Computed values

rhombohedral InNaS$_{2}$ [R-3m], free carriers (electrons) / r²SCAN + SOC / Seebeck coefficient α for a doping density of 1e+18/cm³ at 600 K -578 μV/K / Seebeck coefficient α for a doping density of 1e+19/cm³ at 600 K -381 μV/K / Seebeck coefficient α for a doping density of 1e+20/cm³ at 600 K -193 μV/K / Seebeck coefficient α for a doping density of 1e+21/cm³ at 600 K -64 μV/K
orthorhombic Hf$_{3}$PN$_{6}$ [Cmc2$_{1}$], free carriers (electrons) / HSE06 + SOC / Seebeck coefficient α for a doping density of 1e+18/cm³ at 600 K 6 μV/K / Seebeck coefficient α for a doping density of 1e+19/cm³ at 600 K 6 μV/K / Seebeck coefficient α for a doping density of 1e+20/cm³ at 600 K 7 μV/K / Seebeck coefficient α for a doping density of 1e+21/cm³ at 600 K 19 μV/K
MgTiIrGa [F-43m], holes / r²SCAN + SOC (remark: The undoped crystal's own electrons and holes change the coefficient by 10 μV/K or more up to 10¹⁸ per cm³ at 900 K, and the second set's often at heavier doping and lower temperature too. Those values hang on the gap, and on giving electrons and holes the same relaxation time. HSE06 gives these bands a gap of 1.49 eV) / Seebeck coefficient α for a doping density of 1e+18/cm³ at 600 K 731 μV/K / Seebeck coefficient α for a doping density of 1e+19/cm³ at 600 K 533 μV/K / Seebeck coefficient α for a doping density of 1e+20/cm³ at 600 K 339 μV/K / Seebeck coefficient α for a doping density of 1e+21/cm³ at 600 K 176 μV/K
orthorhombic TaRhSr$_{4}$O$_{8}$ [Cmmm], hole transport / HSE06 + SOC / Seebeck coefficient α for a doping density of 1e+18/cm³ at 600 K 750 μV/K / Seebeck coefficient α for a doping density of 1e+19/cm³ at 600 K 552 μV/K / Seebeck coefficient α for a doping density of 1e+20/cm³ at 600 K 354 μV/K / Seebeck coefficient α for a doping density of 1e+21/cm³ at 600 K 157 μV/K
tetragonal AlPS$_{4}$ (aluminum thiophosphate) [P-42c], hole transport / HSE06 + SOC / Seebeck coefficient α for a doping density of 1e+18/cm³ at 600 K 682 μV/K / Seebeck coefficient α for a doping density of 1e+19/cm³ at 600 K 484 μV/K / Seebeck coefficient α for a doping density of 1e+20/cm³ at 600 K 292 μV/K / Seebeck coefficient α for a doping density of 1e+21/cm³ at 600 K 128 μV/K
tetragonal Bi$_{2}$Ba$_{4}$O [I4mm], hole transport / HSE06 + SOC / Seebeck coefficient α for a doping density of 1e+18/cm³ at 600 K 414 μV/K / Seebeck coefficient α for a doping density of 1e+19/cm³ at 600 K 234 μV/K / Seebeck coefficient α for a doping density of 1e+20/cm³ at 600 K 78 μV/K
Rb2Pb(SeO4)2 [R-3m], holes / HSE06 + SOC / Seebeck coefficient α for a doping density of 1e+18/cm³ at 600 K 768 μV/K / Seebeck coefficient α for a doping density of 1e+19/cm³ at 600 K 570 μV/K / Seebeck coefficient α for a doping density of 1e+20/cm³ at 600 K 371 μV/K / Seebeck coefficient α for a doping density of 1e+21/cm³ at 600 K 171 μV/K
Ag4SiO4 [P42/n], holes / HSE06 + SOC / Seebeck coefficient α for a doping density of 1e+18/cm³ at 600 K 668 μV/K / Seebeck coefficient α for a doping density of 1e+19/cm³ at 600 K 470 μV/K / Seebeck coefficient α for a doping density of 1e+20/cm³ at 600 K 275 μV/K / Seebeck coefficient α for a doping density of 1e+21/cm³ at 600 K 107 μV/K
cubic FeSi (iron monosilicide) [Pm-3m], hole transport / r²SCAN + SOC (remark: The undoped crystal's own electrons and holes change the coefficient by 10 μV/K or more up to 10²¹ per cm³ at 300 K, up to 10²¹ at 600 K and up to 10²¹ at 900 K, and the second set's often at heavier doping and lower temperature too. Those values hang on the overlap, and on giving electrons and holes the same relaxation time) / Seebeck coefficient α for a doping density of 1e+18/cm³ at 600 K 21 μV/K / Seebeck coefficient α for a doping density of 1e+19/cm³ at 600 K 22 μV/K / Seebeck coefficient α for a doping density of 1e+20/cm³ at 600 K 24 μV/K / Seebeck coefficient α for a doping density of 1e+21/cm³ at 600 K 32 μV/K
Rb2Se2 [P-62m], holes / HSE06 + SOC / Seebeck coefficient α for a doping density of 1e+18/cm³ at 600 K 735 μV/K / Seebeck coefficient α for a doping density of 1e+19/cm³ at 600 K 537 μV/K / Seebeck coefficient α for a doping density of 1e+20/cm³ at 600 K 342 μV/K / Seebeck coefficient α for a doping density of 1e+21/cm³ at 600 K 164 μV/K
monoclinic ordered CuTe$_{0.5}$Se$_{1.5}$ [Cc], free carriers (electrons) / HSE06 + SOC / Seebeck coefficient α for a doping density of 1e+18/cm³ at 600 K -553 μV/K / Seebeck coefficient α for a doping density of 1e+19/cm³ at 600 K -358 μV/K / Seebeck coefficient α for a doping density of 1e+20/cm³ at 600 K -191 μV/K / Seebeck coefficient α for a doping density of 1e+21/cm³ at 600 K -85 μV/K
rhombohedral Sb$_{4}$Te$_{3}$ [R-3m], hole transport / HSE06 + SOC / Seebeck coefficient α for a doping density of 1e+18/cm³ at 600 K 58 μV/K / Seebeck coefficient α for a doping density of 1e+19/cm³ at 600 K 110 μV/K / Seebeck coefficient α for a doping density of 1e+20/cm³ at 600 K 114 μV/K / Seebeck coefficient α for a doping density of 1e+21/cm³ at 600 K 21 μV/K
orthorhombic CaCl$_{2}$·2H$_{2}$O [Pbcn], hole transport / HSE06 + SOC / Seebeck coefficient α for a doping density of 1e+18/cm³ at 600 K 820 μV/K / Seebeck coefficient α for a doping density of 1e+19/cm³ at 600 K 621 μV/K / Seebeck coefficient α for a doping density of 1e+20/cm³ at 600 K 423 μV/K / Seebeck coefficient α for a doping density of 1e+21/cm³ at 600 K 221 μV/K
trigonal Sr$_{2}$H$_{3}$I [P-3m1], free carriers (electrons) / r²SCAN + SOC / Seebeck coefficient α for a doping density of 1e+18/cm³ at 600 K -732 μV/K / Seebeck coefficient α for a doping density of 1e+19/cm³ at 600 K -534 μV/K / Seebeck coefficient α for a doping density of 1e+20/cm³ at 600 K -338 μV/K / Seebeck coefficient α for a doping density of 1e+21/cm³ at 600 K -153 μV/K
vacancy-ordered double perovskite rubidium hexabromopalladate, free carriers (electrons) / HSE06 + SOC / Seebeck coefficient α for a doping density of 1e+18/cm³ at 600 K -571 μV/K / Seebeck coefficient α for a doping density of 1e+19/cm³ at 600 K -374 μV/K / Seebeck coefficient α for a doping density of 1e+20/cm³ at 600 K -188 μV/K / Seebeck coefficient α for a doping density of 1e+21/cm³ at 600 K -55 μV/K
monoclinic KSe$_{3}$ [C2], free carriers (electrons) / r²SCAN + SOC (remark: The undoped crystal's own electrons and holes change the coefficient by 10 μV/K or more up to 10¹⁸ per cm³ at 600 K and up to 10¹⁹ at 900 K, and the second set's often at heavier doping and lower temperature too. Those values hang on the gap, and on giving electrons and holes the same relaxation time. r2SCAN usually makes a gap too narrow. HSE06 gives these bands a gap of 1.12 eV) / Seebeck coefficient α for a doping density of 1e+18/cm³ at 600 K -597 μV/K / Seebeck coefficient α for a doping density of 1e+19/cm³ at 600 K -433 μV/K / Seebeck coefficient α for a doping density of 1e+20/cm³ at 600 K -248 μV/K / Seebeck coefficient α for a doping density of 1e+21/cm³ at 600 K -90 μV/K
monoclinic K$_{2}$B$_{2}$S$_{7}$ [C2/c], free carriers (electrons) / HSE06 + SOC / Seebeck coefficient α for a doping density of 1e+18/cm³ at 600 K -692 μV/K / Seebeck coefficient α for a doping density of 1e+19/cm³ at 600 K -494 μV/K / Seebeck coefficient α for a doping density of 1e+20/cm³ at 600 K -296 μV/K / Seebeck coefficient α for a doping density of 1e+21/cm³ at 600 K -104 μV/K
defect chalcopyrite zinc gallium selenide [I-4], free carriers (electrons) / HSE06 + SOC / Seebeck coefficient α for a doping density of 1e+18/cm³ at 600 K -360 μV/K / Seebeck coefficient α for a doping density of 1e+19/cm³ at 600 K -176 μV/K / Seebeck coefficient α for a doping density of 1e+20/cm³ at 600 K -64 μV/K
pyrite-type lead dioxide, free carriers (electrons) / HSE06 + SOC (remark: Its coefficient falls faster with doping than any band allows, so the sums have failed) / Seebeck coefficient α for a doping density of 1e+18/cm³ at 600 K -21 μV/K / Seebeck coefficient α for a doping density of 1e+19/cm³ at 600 K -28 μV/K / Seebeck coefficient α for a doping density of 1e+20/cm³ at 600 K -41 μV/K
HgCd2Te3 [Cc], holes / HSE06 + SOC / Seebeck coefficient α for a doping density of 1e+18/cm³ at 600 K 543 μV/K / Seebeck coefficient α for a doping density of 1e+19/cm³ at 600 K 347 μV/K / Seebeck coefficient α for a doping density of 1e+20/cm³ at 600 K 166 μV/K / Seebeck coefficient α for a doping density of 1e+21/cm³ at 600 K 53 μV/K
orthorhombic Ag$_{2}$SiS$_{3}$ [Cmc2$_{1}$], free carriers (electrons) / r²SCAN + SOC / Seebeck coefficient α for a doping density of 1e+18/cm³ at 600 K -411 μV/K / Seebeck coefficient α for a doping density of 1e+19/cm³ at 600 K -221 μV/K / Seebeck coefficient α for a doping density of 1e+20/cm³ at 600 K -76 μV/K
TiSn9O20 [C2/m], holes / HSE06 + SOC / Seebeck coefficient α for a doping density of 1e+18/cm³ at 600 K 637 μV/K / Seebeck coefficient α for a doping density of 1e+19/cm³ at 600 K 440 μV/K / Seebeck coefficient α for a doping density of 1e+20/cm³ at 600 K 246 μV/K / Seebeck coefficient α for a doping density of 1e+21/cm³ at 600 K 80 μV/K
orthorhombic ordered Ba$_{0.5}$Ca$_{0.5}$Ga$_{2}$O$_{4}$ [Imm2], hole transport / r²SCAN + SOC / Seebeck coefficient α for a doping density of 1e+18/cm³ at 600 K 780 μV/K / Seebeck coefficient α for a doping density of 1e+19/cm³ at 600 K 582 μV/K / Seebeck coefficient α for a doping density of 1e+20/cm³ at 600 K 385 μV/K / Seebeck coefficient α for a doping density of 1e+21/cm³ at 600 K 197 μV/K
rhombohedral MgPtB$_{2}$O$_{6}$ [R-3], hole transport / HSE06 + SOC / Seebeck coefficient α for a doping density of 1e+18/cm³ at 600 K 811 μV/K / Seebeck coefficient α for a doping density of 1e+19/cm³ at 600 K 613 μV/K / Seebeck coefficient α for a doping density of 1e+20/cm³ at 600 K 415 μV/K / Seebeck coefficient α for a doping density of 1e+21/cm³ at 600 K 218 μV/K